{"formula": "silicon-I", "case": "fluorine substitutional (FSi), q = +1, F displaced from the lattice site after relaxation", "xc": "HSE06", "remark": "from a small supercell, whose images affect the defect strongly; rough, as an atom is too loosely held to be harmonic; rough, as it relaxed to another structure than r2SCAN's; that move may be an artifact of one k-point; rough, as its distortion may be an artifact of one k-point", "F–Si stretching force constant for the nearest Si among the neighbors of F and of its initial site [eV/Å²]": 19.4, "F–Si bond-stretching force constant k (2nd closest Si among the neighbours of F and of its original site) [eV/Å²]": -0.8, "k_stretch(F–Si) for the 3rd–4th closest Si to F among those adjacent to it or to its initial site [eV/Å²]": 0.3}
{"formula": "4H-silicon carbide", "sg": "P63mc, No. 186", "case": "carbon-site fluorine (FC), 4H, hexagonal C site, charge state +3", "xc": "HSE06", "remark": "rough, as a distortion around the defect is nearly unstable", "radial force constant of the shortest F–Si pair [eV/Å²]": -1.2, "F–Si stretching force constant for the 2nd to 3rd nearest Si atoms [eV/Å²]": -3.0, "k_stretch(F–Si) for the 4th nearest Si [eV/Å²]": -2.4}